Within DFT (r2SCAN), TbNiAl2 (Cmcm) is found to have a shear modulus of 61.8 GPa, a Young's modulus of 153 GPa, a Poisson's ratio σ of 0.24, a ρ of 6.34 g/cm³, a K of 95.7 GPa and a universal elastic anisotropy (AU) of 0.47.